First-principles data

1. rhombohedral Cu2Cr3AsS8 in R-3m, neutral arsenic antisite on the chromium site, 28-atom supercell: HISS total spin magnetic moment of the cell 12.99 μ_B, largest atomic spin magnetic moment 2.866 μ_B